bare NiSi(010), in the setting Pnma, whose b is the shortest axis, N atom (in C6H18N3Sn; bonded to 2 C and Sn) of reacted Sn(NMe2)4 (split into C6H18N3Sn (on Ni and Si) and C2H6N (on Si)), coverage 0.44 per nm²
functional: r²SCAN ΔSCF on r²SCAN+rVV10 geometries
remark: not checked against measurements; the thin slab distorts; the surface is metastable, as it has a lower form; other products may be lower
initial-state ΔBE of N 1s (reference: N bonded to 2 C and Sn in Sn(NMe2)4 vapor, work function of the adsorbate-free surface added): 1.17 eV

bare, unpassivated (100) TiN, N atom (in C6H18N3Zr; bonded to 2 C and Zr) of the adsorbed product of the step Zr(NMe2)4 → Zr(NMe2)3* + NMe2*, areal coverage of 0.86 per square nanometer
functional: r²SCAN ΔSCF on r²SCAN+rVV10 geometries
remark: its lab check passed, but had no case like this; the program warned about the relaxation's electronic state; the product may have lower forms
N 1s BE shift from the substrate line (initial-state part only): 0.49 eV

bare Cu(111), N atom (bonded to 2 C and Ge; N-C 1.47 to 1.48 Å, N-Ge 1.89 Å) of intact adsorbed Ge(NMe2)4, coverage 1.14 per nm²
functional: r²SCAN ΔSCF on r²SCAN+rVV10 geometries
remark: not checked against measurements
initial-state part of the N 1s shift (relative to N bonded to 2 C and Ge in gaseous Ge(NMe2)4, after adding the adsorbate-free surface's work function): 2.62 eV